When Na2Pb2O5 (space group Cmcm) is calculated with DFT-r2SCAN, the density is 7.31 g/cm³, the energy above competing phases is 18 meV/atom and the cohesive energy is 3.74 eV/atom.
When InOF (space group No. 31) is calculated with r2SCAN+rVV10, the density is 6.15 g/cm³, the energy above competing phases is 84 meV/atom and the cohesive energy is 4.40 eV/atom. Experiment gives InOF (Fddd) a density of 6.6 g/cm³.
When CaGa4 (space group No. 139) is calculated with r2SCAN, for the best-conducting or the mean polarisation, the energy of the lowest plasmon for the best-conducting or the mean polarisation is 13.42 eV.
We ran DFT-r2SCAN on NaSr2SbO (space group No. 123) and found that its electronic permittivity by r2SCAN is 6.84.
We ran r2SCAN+rVV10 on 6R-TaS2 and found that its density is 7.01 g/cm³, its energy above competing phases is 6 meV/atom and its cohesive energy is 6.03 eV/atom. Experiment gives TaS2 (phase not stated) a cohesive energy of 5.87 eV per atom. Experiment gives TaS2 (trigonal) a density of 7.16 g/cm³ (powder, x-ray diffraction).
We ran r2SCAN+rVV10 on YCl (space group No. 166) and found that its density is 3.74 g/cm³, its energy above competing phases is 42 meV/atom, its cohesive energy is 4.65 eV/atom and its states at Fermi level is 0.57 per eV per atom.
We ran r2SCAN+rVV10 on Ir2HgTe (space group No. 187) and found that its density is 15.33 g/cm³, its energy above competing phases is 404 meV/atom, its cohesive energy is 4.33 eV/atom and its states at Fermi level is 0.46 per eV per atom.
When CaGa2Se2Br2 (space group No. 156) is calculated with DD-RSH-CAM with spin-orbit coupling, the calculated band gap is 2.6 eV.